Computed values

Calculations on MoBr₄* on Si-terminated Mo₃Si(110) precovered with 17.7 Si*/nm² (periodic surface cell of 1.35 square nanometres) with r2SCAN+rVV10//rev-vdW-DF2 (remark: the same calculation in rev-vdW-DF2 missed its lab check on clean surfaces; the surface itself rearranges; the search may have missed a lower arrangement of the layer) yield an adsorption energy (negative values indicate binding) of -2.45 eV.
With DFT (r2SCAN), we obtain for P bound to the Ir vacancy in iridium monosilicide (IrSi) in #62 (P coordinated by 5 Ir, one Si displaced from its lattice site onto the Ir sublattice) a smallest ħω of the three localized P modes in a rigid host lattice of 33 meV, an energy quantum of the second-highest of the three localised phosphorus vibrations with the host held fixed of 50 meV and a vibrational quantum hν of P in a rigid host (stiffest of three modes) of 51 meV.
With BEEF-vdW on rev-vdW-DF2 geometries, we obtain for an ordered monolayer of the sulfonic acid C18H38O3S (R-SO3H → RSO3* + H*, R = octadecyl, H* on a surface anion) on bare (10-10) surface of AlN (areal density 2.59 nm⁻², 2-molecule supercell) (remark: not checked against measurements) a monolayer formation energy per molecule from the uncoated substrate and the vapor (negative values favorable) of -5.89 eV.
With DFT (r2SCAN), we obtain for B on Ga's site next to Cd on Ga's site in wurtzite GaN in P63mc (charge -1, C1 symmetry, local vibrational mode: the highest of 7, mainly a stretch of N-B) a kinetic energy distribution (KED) fraction for the B atom in the defect of 0.52, a squared amplitude of the normalised mass-weighted eigenvector on one N atom at a distance of 1.57 Å from the defect B of 0.27, a squared amplitude of the normalised mass-weighted eigenvector on one N atom at a distance of 1.71 Å from the defect B of 0.04, a squared amplitude of the normalised mass-weighted eigenvector on one N atom at a distance of 1.69 Å from the defect B of 0.04, a squared amplitude of the normalised mass-weighted eigenvector on one N atom at a distance of 1.65 Å from the defect B of 0.04 and an angle between the c axis and the displacement of the defect B atom of 71 degrees.
With ωB97M-V/SMD//B3LYP-D4, we obtain for SiF₃-NHSi(NH₂)₃(aq) (starting species, no attack yet on the dash-marked bond) a Wiberg bond order between the central Si and the leaving N of 0.88, a partial charge on the central Si from IAO population analysis of 2.07 e, a leaving N atom charge (IAO) of -1.23 e, a highest occupied molecular orbital (HOMO) energy of -9.478 eV and a lowest unoccupied molecular orbital (LUMO) energy (state may be diffuse) of 0.656 eV.
With r2SCAN on PBEsol geometries, we obtain for a random distribution of Ag on the Co sublattice of cobalt disilicide (CoSi₂) in #225 (2.9 defects per 100 lattice sites, i.e. 9% of the Co sublattice) a DOS at EF of 0.27 states/(eV atom).
With DFT (r2SCAN), we obtain for an extra tungsten atom in fluorosilicate glass (SiOF) with F content of 7% (net charge +1, mean of the cells) (remark: not checked against measurements; the glass is a bond-switching model; a lower path may be missing) an Em for migration 10 Å away from the lowest-energy site of 2.07 eV.
Calculations on an isolated slab with 8 metal-atom layers built from bulk ferroelectric Pca21 Hf₀.₅Zr₀.₅O₂ in the (011) orientation (c as the polar axis, Hf layers alternating with Zr layers, each surface carrying 2 adsorbed H₂O per 37 Å²) with LDA on r2SCAN+rVV10 geometries (remark: the same calculation in r2SCAN+rVV10 missed its lab check; includes the effect of the field from its faces' net charge; the bare film is only metastable; it may have no barrier to the lower form; only metastable) yield a ΔE per adsorbed H₂O with respect to the clean film (negative when adsorption is favored) of -1.924 eV.
With PBE0-D3(BJ)//ωB97X-D3(BJ), we obtain for the gas-phase addition Nb((CH3)3CN)(N(CH3)2)3 + N2H4 → Nb((CH3)3CNH)(N(CH3)2)3(NH2NH) (remark: not checked against measurements) a ΔrH(298 K) of -32.9 kJ/mol.
With r2SCAN+rVV10 on rev-vdW-DF2 geometries, we obtain for an ordered monolayer of the phosphonic acid C8H19O3P (R-PO(OH)2 → RPO3* + H2, R = octyl) on bare Rh(111) substrate (remark: this kind of calculation missed its lab check) a coverage Γ of lowest E per molecule (tested at 3.22, 4.02 and 4.6) of 4.02 molecules/nm².
Calculations on the reaction N-SiH2(NEt2)* + NH2 → N-SiH2(NEtCHMe)* + NH3 (hydrogen abstraction by a radical; following N-H* + SiH2(NEt2)2 → N-SiH2(NEt2)* + HNEt2; the grafted Si is bonded to one NH of the surface) on β-Si₃N₄(0001) (NH₂: 6.0/nm², NH: 6.0/nm²) (computational cell spanning 1.50 nm^2) with RPBE//r2SCAN+rVV10 (remark: not checked against measurements) yield an overall reaction energy ΔE (isolated reactants → isolated products) of -0.90 eV, a reaction energy from isolated reactants to adsorbed products (before desorption) of -0.92 eV and an energy cost of releasing the product molecule from the surface into the gas phase of 0.03 eV.
With RPBE//rev-vdW-DF2, we obtain for the reaction Hf(CH3O)(MeCp)2(CH3)(NH2)* → Hf(CH3O)(MeCp)2(CH3)(NH)* + H* on Hf/N-terminated HfN(100) (remark: DFT didn't follow the whole path) a reaction barrier measured from the adsorbed reactant of 1.15 eV.